Formula & Space group & Method & Volume [Å³ per atom] \\
\hline
Au2B & Pnnm & r²SCAN+SOC & 15.4 \\